ordered Cd0.5Zn0.5S [#115] / GGA-PBEsol / volume: 22 Å³ per atom